Simulation summary

HSE06+D3(BJ) gives acetic acid (C2H4O2) (space group No. 33) (remark: doubtful) a directionally averaged hole effective mass (harmonic mean) of 4.957 m₀.
DFT (LDA) gives C3H3ClN2O3 (space group P21/m) (remark: doubtful) a directionally averaged hole effective mass (harmonic mean) of 3.505 m₀.
r²SCAN+D3(BJ) gives CH4N2O (space group No. 18) (0.5 GPa) a directionally averaged hole effective mass (harmonic mean) of 3.903 m₀.
SCAN gives Si2H7NS (space group No. 9) (+1.5% biaxial (001) strain at constant perpendicular cell length) (remark: doubtful) a directionally averaged hole effective mass (harmonic mean) of 1.928 m₀.
DFT-r2SCAN gives wurtzite CdSe (space group P63mc) a directionally averaged hole effective mass (harmonic mean) of 0.283 m₀. In experiments on it, the hole mass is 0.6 m_e.
LAK predicts that K2SiAsP (space group Ima2) has a directionally averaged hole effective mass (harmonic mean) of 0.977 m₀.
MGGAC gives SrAl2P2 (space group P63/mmc) a directionally averaged hole effective mass (harmonic mean) of 0.274 m₀.
PBEsol+D3(BJ) gives Ba5Sb2OS (space group No. 123) a directionally averaged hole effective mass (harmonic mean) of 0.190 m₀.
rev-vdW-DF2 predicts that SiS2 (space group No. 140) has a directionally averaged hole effective mass (harmonic mean) of 1.755 m₀.
DFT (LDA) predicts that C6H4BClF3PO2 (space group C2/c) (remark: doubtful) has a directionally averaged hole effective mass (harmonic mean) of 6.546 m₀.
DFT-PBEsol predicts that ZnAg2SiSSe3 (space group No. 8) (using the Ag2CdSiSSe3 cell parameters) (remark: doubtful: the gap is so narrow that the bands may be inverted) has a directionally averaged hole effective mass (harmonic mean) of 0.158 m₀.
r²SCAN+D3(BJ) predicts that tetragonal BiOI (space group No. 129) (remark: doubtful) has a directionally averaged hole effective mass (harmonic mean) of 0.664 m₀.
rMGGAC gives AlAgO2 (space group No. 194) (+3.6% [11-20]/[1-100] shear strain) (remark: doubtful) a directionally averaged hole effective mass (harmonic mean) of 2.294 m₀.
HSE12s gives C10H24Cu2N4O8 (space group No. 2) (2 GPa) (remark: not the ground state) a directionally averaged hole effective mass (harmonic mean) of 2.038 m₀ and a maximum local spin moment of 0.788 Bohr magnetons.
DFT-r2SCAN predicts that CuLi2SbS4 (space group No. 7) has a directionally averaged hole effective mass (harmonic mean) of 0.999 m₀.
DFT-PBEsol gives NaSeO4 (space group No. 2) (remark: doubtful) a directionally averaged hole effective mass (harmonic mean) of 7.546 m₀.